Simulation summary

When TaNb3Mo (P-1, triclinic) is calculated with r²SCAN, the unit cell dimension a is 5.445 Å, the unit-cell parameter b is 5.446 Å and the unit-cell edge length c is 6.473 Å.
We ran r2SCAN+D3(BJ) on SnPtS3Te (Cm, monoclinic) and found that its unit cell dimension a is 24.94 Å, its unit-cell parameter b is 3.689 Å and its unit-cell edge length c is 6.396 Å.